{"compound": "orthorhombic LiMgInO3", "space_group": "Imm2", "method": "PBEsol", "static dielectric constant κ": 15.7}
{"compound": "monoclinic Sn2HfGeN4", "space_group": "Cm", "method": "PBEsol", "static dielectric constant κ": 22.9}